We ran r²SCAN+D3(BJ) on a neutral native hafnium interstitial in Hf2NbS3Te3 (P3m1) (cell size N_atoms = 36) and found that its largest shift of a host atom is 0.490 Å. When a neutral Te vacancy in Ta4CuTe4Se4 (I-4m2) (26-atom cell) is calculated with r²SCAN, the largest shift of a host atom is 0.335 Å. When a neutral oxygen vacancy defect (site 1 of 4) in Sc3GaO6 (Cmc21) (cell size N_atoms = 40) is calculated with HSE, the largest shift of a host atom is 0.208 Å. When a neutral selenium vacancy defect (next to 1 Ag) in CaLaAgSe3 (P21/m) (cell size N_atoms = 24) is calculated with r²SCAN, the largest shift of a host atom is 0.941 Å. We ran r²SCAN on a neutral native indium interstitial in ordered In0.625Ga0.375As (Pm) (cell size N_atoms = 32) and found that its largest shift of a host atom is 0.175 Å. We ran r²SCAN on a neutral O vacancy in LaCoO3 (R-3c) (40-atom cell) and found that its largest shift of a host atom is 0.184 Å. We ran HSE on the neutral hydrogen interstitial in ordered Cd0.4Zn0.6Te (Cm) (cell size N_atoms = 30) and found that its largest shift of a host atom is 0.184 Å. We ran r²SCAN on a neutral H interstitial in SnSi6 (C2/m) (42-atom cell) and found that its largest shift of a host atom is 0.281 Å.